ordered SnS0.25Se1.75 in Cm, two-dimensional (2D) nanosheet, 2 layers
functional: DFT-LDA
directional harmonic mean hole mass ⟨1/m_h*⟩⁻¹: 0.323 m_e

Zn4Ag in C2/m
functional: HSE12s
calculated bandgap: 0.00 eV

Al4Sc2As5Se in C2
functional: AM05
remark: doubtful: it includes the strain energy of another functional's geometry
formation energy per atom: -0.59 eV per atom

SrMg2O3 in Immm, (100) surface, 8.3 Å film
functional: HSE06 hybrid DFT
calculated bandgap: 3.14 eV

ScY7Si8 in C2/m, far pair
functional: GAM
remark: doubtful: it includes the strain energy of another functional's geometry
binding energy E_b of the defect pair (negative for attraction): -0.002 eV

Rh2Pd13 in P-1, Au substituting for Rh, 1 in 4
functional: DFT (PBEsol)
remark: doubtful
net spin magnetization integrated over the cell: 1.428 Bohr magnetons
maximum local spin moment: 0.137 Bohr magnetons

Ru2Co2NiAl5 in R-3m, (11-20) surface, 8.2 Å film
functional: HSE12s
vacuum work function: 4.73 eV

RuMgAs(10-10) surface in P-62m, 5.8 Å film
functional: HSE06 hybrid DFT
remark: doubtful: it includes the strain energy of another functional's geometry
surface energy per unit area: 1.57 J/m^2

MgS in Pmmn, neutral native S interstitial (S_i), 72-atom cell
functional: HSEsol
calculated max. energy gap near E_F: 3.533 eV
calculated E_LUMO − E_HOMO: 3.533 eV

SnAu2BaS4(010) surface in I222, 3.8 Å film
functional: r2SCAN+SOC
electron affinity: 3.70 eV

Zn6Cu5Pd in Cmmm
functional: r2SCAN+D3(BJ)
formation energy per atom: -0.18 eV per atom

Zr3MoAl2N2 in P3m1, (11-20) surface, 6.4 Å film
functional: PET-OMat-S (machine-learned potential)
surface energy per unit area: 1.66 J/m^2